Simulation summary

Compound & Space group & System & Functional & Result & experiment \\
\hline
diantimony trioxide & P$\bar{3}$m1, no. 164 & - & PBE & effective mass of electrons 0.24 m_0 & - \\
cubic perovskite KNiF3 & Pm-3m & +3% biaxial strain in the (001) plane & r2SCAN & maximum zone-centre vibrational frequency of the computational cell 518.2 cm⁻¹; highest spin moment of any atom 1.681 Bohr magnetons; strain energy per atom 12.43 meV atom⁻¹; mean biaxial stress (tension positive) 4.866 GPa & unstrained KNiF3 (cubic, Pm-3m): ordered moment 2.2 μB (for Ni, 4.2 K) \\